| Crystal | Space group | Case | Functional | Remark | Ionization potential (IP) [eV] |
|---|---|---|---|---|---|
| CsLaTe2 | R3m | (11-20) surface, 4.7 Å film | HSE06 hybrid DFT | - | 5.31 |
| Mg₂RaS₃(010) | Immm | 13.0 Å thin film | r2SCAN meta-GGA | - | 4.93 |
| ZrCu₂F₈(101) | I422 | 4.7 Å thin film | HSE06 hybrid DFT | - | 9.21 |
| Ba₂SbSnP(010) | P2₁/m | 9.2 Å thin film | HSE06 hybrid DFT | - | 3.78 |
| NiMgO₃(0001) | R-3 | 13.5 Å thin film | HISS | - | 8.85 |
| InCl3 | - | Ti substituting for In in a sheet, 1 in 8 | r2SCAN meta-GGA | - | 5.88 |
| RbHgF2Br | P21/m | (110) surface, 7.8 Å film | HISS | - | 8.15 |
| BiFePb₂O₆(010) | C2/m | 5.7 Å thin film | r²SCAN+rVV10 | not the ground state | 5.77 |